Computed values

According to phonons alone in PBEsol, at 300 K, Zr6TcSb2 (P-62m) has a mean free path of electrons at 300 K of 1.9 nm.

At the DFT-r2SCAN level, Bi2GeO5 (Cmc21) shows a formation energy of -1.53 eV/atom.

At the r²SCAN+rVV10 level, K2BrCl5 (P-1) shows a formation energy of -1.24 eV/atom.

At the r²SCAN linear response level, MnVTe2 (R-3m) (transition: Néel) shows a Curie-Weiss temperature by linear response of 137 K, a magnon bandwidth by linear response of 80 meV and a magnon speed by linear response of 8.6 km/s.